Computed values

## underdense amorphous InGaZnO4 of density 5.24 g/cm³, O atom (bonded to 2 In, 1 Ga and 1 Zn at 1.88 to 2.32 Å), pristine structure from quench run 3
HSE06 on r2SCAN geometries results
remark: such values missed their lab check; a learned potential made the glass
C_Q (e²qQ/h) of ¹⁷O: -3.33 MHz